Computed values

Calculations on Bi₂AgNaTe₄ [Imma, orthorhombic] with HSE06 yield a computed band gap of 0.49 eV. Calculations on Ba5In2Sb [I4/mcm] with r²SCAN+rVV10 yield an energy of formation of -0.71 eV per atom. With r2SCAN, we obtain for Cu₃Ca₂Ba₂Tl₂O₁₀ (Tl-2223) a largest atomic moment of 0.45 μB, a magnetisation of 0.00 T, a size of the spin polarisation at Fermi level of 0.0 % and a lead of parallel spins over the best other order of -27 meV per magnetic atom. Calculations on MnK₃S₄ [Fmm2, orthorhombic] with PBE yield a net moment of 0.00 μB per atom. Calculations on YVB4 [Cmmm] with r2SCAN yield a computed band gap of 0.00 eV. Calculations on CrBaSb₃ [Cmcm, orthorhombic] with PBE yield a volume of 30.7 Å³ per atom. With PBE, we obtain for CrOCl [Pmmn] a net moment of 0.00 μB per atom. Calculations on SrZnGa [P63/mmc] with r2SCAN yield a volume of 24.9 Å³ per atom.